Compound & Symmetry & Method & Volume per atom [Å³/atom] \\
\hline
MgHg3Se3Te & Pmm2, no. 25 & MACE-MPA-0 (machine-learned potential) & 25 \\